First-principles data

## AlN, vacant aluminum site complexed with a germanium substitutional on aluminum (Va_Al–Ge_Al), charge -1, spin 1/2, about Cs symmetry, nucleus: N with 4 Al at 1.88 to 1.93 Å, 2.86 Å from the atom with the most spin, mean of 2 alike
PBEsol on HSE06 geometries results
isotropic ¹⁴N hyperfine coupling a: 3.01 MHz
axial ¹⁴N hyperfine coupling b (A∥ = a + 2b): 2.02 MHz
quadrupole coupling eQVzz/h of ¹⁴N: 0.12 MHz
net spin on the atom (in its Voronoi cell): 0.037 electrons

## c-BN, sulfur substitutional on nitrogen complexed with a carbon substitutional on boron (S_N–C_B), charge +1, spin 1/2, about C3v symmetry, nucleus: N with 1 C at 1.46 Å and 3 B at 1.56 to 1.61 Å, 1.46 Å from the atom with the most spin, mean of 3 alike
DFT-HSE06 results
isotropic ¹⁴N hyperfine coupling a: 5.49 MHz
axial ¹⁴N hyperfine coupling b (A∥ = a + 2b): 0.65 MHz
quadrupole coupling eQVzz/h of ¹⁴N: 2.61 MHz
field-gradient asymmetry η: 0.03
net spin on the atom (in its Voronoi cell): 0.004 electrons
net s spin on the atom (in its PAW sphere): 0.001 electrons